Compound	Space group	System	Method	Work function Φ [eV]
palladium gallium silicide (Pd4GaSi)	Pnma	(210) surface	r2SCAN	4.8
Ir2Si	Pnma	(011) surface	LDA	5.2